Computed values

When the reaction NH* → H* + N* on Mo/Si-terminated tetragonal MoSi2(110) is calculated with rev-vdW-DF2, the r(N···H) of the scissile bond in the transition structure is 1.44 angstrom, the ν_imag of the transition state (magnitude, slab frozen) is 1286 cm-1, the net atomic Bader charges summed over the adsorbate in the transition state is -1.78 e and the ZPE difference between transition state and initial state is -0.17 eV.
When a shorted capacitor of wurtzite AlN (0001) between RhAl(110) electrodes (8 cation planes thick, CsCl-type RhAl strained to fit the film, abrupt single-domain model, at the interface that the polarization points away from) is calculated with r2SCAN+rVV10 (remark: not checked against measurements; the electrode is strained by up to 6.4%), the out-of-plane separation Δz between the film's outermost cations and the electrode's terminating plane is 2.58 angstrom, the rumpling of the electrode's first atomic plane is 0.43 angstrom, the QTAIM charge per unit area on the closer half of the electrode is 5.01 e/nm², the average Bader charge per N atom in the film's outermost N layer is -2.26 e and the Δz_max of the film's N beyond its outermost cations is 0.69 angstrom.
When diffusion of the Ni self-interstitial along the Σ11 (113)[1-10] symmetric tilt grain boundary in fluorite NiSi2 is calculated with PBEsol (remark: not checked against measurements; the defect's lowest form includes an antisite, and might come apart; a path might leave an antisite behind), the activation energy for migration along [33-2] is 1.59 eV, the minimum migration barrier over directions, relative to the bulk value is -1.00 eV and the migration barrier in the easiest direction minus the bulk's, plus the segregation energy is -2.48 eV.
When an O atom (bonded to 1 In, 1 Ga and 1 Zn; 2.39 Å from the defect) at an O vacancy (charge +2; the missing O was bonded to 2 In and 1 Ga; nearest metals Ga at 2.2 Å, In at 2.5 Å, In at 2.6 Å, Ga at 3.1 Å and In at 3.4 Å) in amorphous InGaZnO_x (In/Ga/Zn molar ratio 1/4/1) is calculated with HSE06 on r2SCAN geometries (remark: such values missed their lab check; a learned potential made the glass), the C_Q(¹⁷O) is 5.39 MHz.
When B on Si's site next to interstitial Si in diamond cubic Si (space group Fd-3m) (in its lowest form at each charge) is calculated with HSE06, the lowest principal value of the force dipole tensor at defect charge q = +1, Fermi level at the top of the valence band (positive when it dilates the crystal) is -3.8 eV, the median eigenvalue of Pij for q = +1 and EF = Ev (positive = lattice expansion) is -1.1 eV and the largest principal elastic dipole component, q = +1, Fermi level referenced to and set at the VBM (positive sign for lattice dilation) is -1.1 eV.
We ran ωB97M-V/C-PCM//B3LYP-D4 with no outer waters on the formation of [In(C2H6O7P2)(H2O)4]⁺ from [In(H2O)6]³⁺ and C2H6O7P2²⁻ in aqueous solution with release of 2 H2O (ligand, in any protonation state: 1-hydroxyethane-1,1-diphosphonate) (remark: the same calculation in ωB97M-V/SMD missed its lab check) and found that its decadic logarithm of the complexation constant at 25 °C is 36.6.
When a free-standing HfO2 slab (parent phase: polar orthorhombic Pca21, orientation: (011), cation layers: 6) (polar axis: c, cell area: 37 Å², adsorbed H2O: 3 per face, H⁺ moved from positive to negative face: 1) is calculated with r2SCAN+rVV10 (remark: not checked against measurements), the average nearest-neighbour bond length in cation plane 1 starting from the polarisation's positive face is 2.106 angstrom, the average nearest-neighbour bond length in cation plane 2 starting from the polarisation's positive face is 2.141 angstrom, the average nearest-neighbour bond length in cation plane 3 starting from the polarisation's positive face is 2.129 angstrom, the average nearest-neighbour bond length in cation plane 4 starting from the polarisation's positive face is 2.132 angstrom, the average nearest-neighbour bond length in cation plane 5 starting from the polarisation's positive face is 2.131 angstrom and the average nearest-neighbour bond length in cation plane 6 starting from the polarisation's positive face is 2.109 angstrom.
We ran RPBE//rev-vdW-DF2 on the reaction Hf(N(CH3)2)2N* → Hf(N(CH3)2)2* + N* on Hf/N-terminated HfN(100) (remark: this method puts whole depositions too far uphill; the program warned about an electronic state) and found that its energy of reaction with all species adsorbed separately is 2.49 eV.
When CdI⁺ formation from gas-phase CdI2 (e⁻ + CdI2 → CdI⁺ + I + 2e⁻) is calculated with CCSD(T)//ωB97X-D3(BJ) (remark: not checked against measurements), the reaction threshold energy from thermochemistry at 0 K is 10.93 eV.
When a substitutional Zr atom (ZrC) in diamond (C) is calculated with HSE06 (remark: less sure for a partly filled d or f shell; the host's gap may be too narrow; not converged with the cell's size), the trap level Et − Ev (+/0) is 0.47 eV, the trap depth Ec − Et (+/0) is 4.83 eV, the trap level Et − Ev (0/-) is 4.79 eV and the trap depth Ec − Et (0/-) is 0.51 eV.
When a Zn vacancy adjacent to a substitutional Mg impurity at the Zn site (VZn–MgZn) in B4 ZnO (charge +1, spin 3/2, about Cs symmetry, nucleus: Zn with 4 O at 1.94 to 2.01 Å, 3.97 Å from the atom with the most spin, mean of 2 alike) is calculated with r2SCAN on HSE06 geometries (remark: the isotropic part lacks core polarization), the isotropic hyperfine coupling constant of ⁶⁷Zn is -6.59 MHz and the b(⁶⁷Zn) (hyperfine convention A∥ = a + 2b) is -0.66 MHz.
We ran detailed balance with unit sticking on optB88-vdW//rev-vdW-DF2 on CH2CHI on Ir(111) (remark: the same calculation in rev-vdW-DF2 missed its lab check on binding energies; some starts fell apart, so it may be short-lived) and found that its common logarithm of the desorption rate coefficient k_des in s⁻¹ at 200 °C is -0.7, its common logarithm of the desorption rate coefficient k_des in s⁻¹ at 300 °C is 2.5 and its common logarithm of the desorption rate coefficient k_des in s⁻¹ at 400 °C is 4.7.
When the etch step (*O)2Si(OH)2 + H2O(g) → (*O)Si(OH)3 + *OH (H2O breaking the Si-O back bond; once the site has reacted with 1 H2O) on α-cristobalite SiO2(101) surface with 4.9 single silanols/nm² (periodic slab with a lateral area of 1.63 nm²) is calculated with r2SCAN+rVV10, the change Δp in the outward component of the cell's electric dipole moment from the starting surface to the final state with products adsorbed is 0.38 e Å.
When an O atom (bonded to 2 Al at 1.81 to 1.88 Å and 1 Zr at 2.22 Å; 4.4 Å from the defect's centre; 1.5 Å into the amorphous Al2O3 from the interface) at an O vacancy (charge +2; 0.6 Å into the amorphous ZrO2 from the interface) in a stack of a-ZrO2/a-Al2O3 stack is calculated with HSE06 ΔSCF (remark: atoms' shifts narrowly missed their lab check; one small model of the interface; includes a wider rearrangement of the stack), the defect-induced shift in the O 1s binding energy of the same atom is 0.72 eV.
When Si at the Rh(111)/TaN(0001) coincidence interface with N-terminated WC-type TaN (one solute atom per 1.00 nm², with TaN strained 1.5% and 1.5% to fit a 16:13 surface-cell match at 13.9° rotation) is calculated with r2SCAN (remark: this method missed its lab check; an idealized interface, with no sites tried inside the TaN; the host has moments that may be an artifact; the fracture surfaces are metastable), the change in ideal work of separation per segregant atom, Rice-Wang thermodynamic model, segregant on the TaN fracture surface (negative if embrittling) is 0.14 eV and the segregation-induced change in W_sep per unit area (solute staying on the TaN fracture surface) is 0.02 J/m².
We ran HSE06 on r2SCAN geometries on an In atom (neighbours O at 2.07, 2.14, 2.15, 2.18 and 2.28 Å; H at 2.30 Å; nearest metal Zn at 2.97 Å; 2.3 Å from the defect) at an O vacancy holding two H (charge +1; as two H on metals; the missing O was bonded to 1 In and 3 Zn; nearest metals Zn at 1.9 Å, Zn at 2.1 Å, Zn at 2.2 Å, In at 2.4 Å and Zn at 3.0 Å) in In-Zn-O in the amorphous phase (In:Zn at. ratio 1:3) (remark: a learned potential made the glass; the structure isn't a minimum in HSE06; this method's Ga and In couplings were 30 to 70% too small in two measured radicals; the isotropic part lacks core polarization; this form is never the stable one in HSE06) and found that its A_iso(¹¹⁵In) is -32.9 MHz, its principal ¹¹⁵In hyperfine coupling constant of least magnitude is -27.3 MHz, its ¹¹⁵In hyperfine coupling tensor principal component (intermediate in magnitude) is -35.4 MHz and its principal value of A(¹¹⁵In) with the largest magnitude is -36.0 MHz.
We ran r2SCAN+rVV10 on polar orthorhombic (Pca21) Hf0.5Zr0.5O2 with Ta on 6.25% of the cation sites and N on 3.12% of the anion sites (fully relaxed at zero stress, one Hf15Zr15Ta2O62N2 special quasirandom structure, uniform switching path that exchanges the polar and spacer layers) (remark: not checked against measurements; another path to the same state is lower) and found that its polarization switching barrier is 92.2 meV per formula unit.
We ran HSE06 on r2SCAN geometries on an O atom (bonded to 3 In and 1 Ga; 3.36 Å from the defect) at an O vacancy (charge 0; the missing O was bonded to 2 In and 1 Ga; nearest metals Ga at 1.7 Å, In at 2.0 Å, In at 2.5 Å, Zn at 2.9 Å and In at 3.0 Å) in melt-quenched amorphous InGaZnO4 (quench rate 270 K/ps) (remark: such values missed their lab check; a learned potential made the glass) and found that its C_Q(¹⁷O) is 2.08 MHz.
We ran r2SCAN on the bound C–vacancy pair, with the vacancy on the Ni site, in Ni2Al3 (space group No. 164) (C adjacent to 4 Al) (remark: rough, from a coarse k-mesh) and found that its Ω_rel is -2.6 Å^3.
When an In atom (with a share of the trapped electrons; neighbours O at 2.15, 2.17, 2.51 and 2.52 Å; nearest metal In at 3.09 Å; 1.71 Å from the defect) at an O vacancy (charge 0; the missing O was bonded to 3 In; nearest metals In at 1.7 Å, In at 2.1 Å, In at 2.3 Å, In at 3.3 Å and In at 4.0 Å) in amorphous In2O3 (a-In2O3) is calculated with LAK on r2SCAN geometries (remark: such values missed their lab check, which had only other elements; a learned potential made the glass; the structure isn't a minimum in HSE06; it may ionize in a larger cell; the sign means little, as η is near 1), the quadrupole coupling constant C_Q of ¹¹⁵In is -285 MHz and the asymmetry parameter η of the electric field gradient tensor is 0.86.
We ran transition-state theory on r2SCAN-D4//PBE0-D3(BJ) on the gas-phase reaction MgEt2 → MgHEt + C2H4 (remark: not checked against measurements) and found that its log10(k∞/s⁻¹) at 200 °C is -0.3, its log10(k∞/s⁻¹) at 300 °C is 2.0 and its log10(k∞/s⁻¹) at 400 °C is 3.7.
When the reaction H2O* + O* → 2 OH* on Si-terminated tetragonal WSi2(112) is calculated with r2SCAN+rVV10//rev-vdW-DF2 (remark: the same calculation in rev-vdW-DF2 missed its lab check; the surface itself rearranges; a lower minimum lies just before the saddle; the top lies below the separated reactants or products), the barrier height from the separately adsorbed reactants is -0.27 eV.
When the O interstitial (O_i) in TiAl3 (space group No. 139) (lowest-energy site, O referenced to H2O with H2 as by-product) is calculated with r2SCAN+rVV10 on rescaled r2SCAN geometries (remark: not checked against measurements), the solution energy without ZPE correction is 0.13 eV and the solution energy with zero-point vibrational energy (ZPVE) evaluated at the r2SCAN level is -0.11 eV.
When a substitutional Si impurity at the O site (SiO) in romarchite (SnO) is calculated with HSE06 (remark: an unsure finite-size correction; a charge may not be stable; this method missed its lab check), the trap level Et − Ev (0/2-) is 0.30 eV and the trap depth Ec − Et (0/2-) is 0.04 eV.
When an isolated pair of neutral Te and Au atoms (lowest electronic state found, relative to the separate atoms) is calculated with scalar-relativistic r2SCAN (remark: not checked against measurements), the energy relative to the separated atoms at R = 1.5 Å is 35.16 eV, the energy relative to the separated atoms at R = 1.6 Å is 21.46 eV, the energy relative to the separated atoms at R = 1.8 Å is 6.656 eV, the energy relative to the separated atoms at R = 2 Å is 0.457 eV, the energy relative to the separated atoms at R = 2.2 Å is -1.912 eV and the energy relative to the separated atoms at R = 2.4 Å is -2.573 eV.
We ran ωB97M-V//ωB97X-D3(BJ) on the vapor-phase elimination of atomic O from CoOBr to give CoBr (remark: not checked against measurements; unsure, as CCSD(T) disagrees) and found that its bond dissociation energy D_0 is 3.79 eV.
When CH2CCH2 adsorbed on Al-terminated RuAl(100) is calculated with r2SCAN+rVV10//rev-vdW-DF2 (remark: the same calculation in rev-vdW-DF2 missed its lab check), the adsorption energy E_ads (negative = bound) is -1.72 eV and the ΔE_form (ref. CH4(g) and H2(g)) is 3.48 eV.
We ran r2SCAN + Boltzmann transport with a constant relaxation time on B2 RhIn (DFT-r2SCAN optimised crystal structure) (remark: this method missed its lab check on Hall coefficients for a constant mean free path; the lattice has imaginary phonons at 295 K in one or more functionals; the mean Hall coefficient's sign depends on the scattering that is assumed) and found that its ordinary Hall effect (OHE) coefficient at 295 K (weak field, negative for electrons) is 1.81 ×10⁻¹⁰ m³/C.
When the gas-phase reaction CH3C(CH2)NCCH2 → CH3CCH2 + CH2CN is calculated with ωB97M-V//PBE0-D3(BJ) (remark: not checked against measurements), the ΔH_rxn at 298 K is 279.7 kJ/mol.
We ran r2SCAN-D4//PBE0-D3(BJ) on the gas-phase reaction Ti(NH2)(OMe)3 → Ti(OMe)3 + NH2 (remark: not checked against measurements) and found that its bond dissociation enthalpy at 298 K is 343.1 kJ/mol.
When dissolved Ti in CoSi2 (space group Fm-3m) (rich limits set by the pure elements or spontaneous vacancies, ignoring other compounds) is calculated with RPBE on r2SCAN geometries (remark: the same calculation in r2SCAN missed its lab check; this route is in doubt), the activation energy for Co-vacancy-mediated diffusion at equilibrium under Co-rich conditions, referenced to the most stable site is 6.30 eV and the equilibrium activation energy for diffusion by the Co vacancy mechanism, relative to its most stable site (Si-rich limit) is 3.82 eV.
When a lone Mo adatom on 3% biaxially compressed Cu(110) is calculated with r2SCAN+rVV10 (remark: this method missed its lab check on metal adatoms; one such structure, met by chance), the E_ads (free-atom reference) after it has entered or rearranged the surface is -3.301 eV.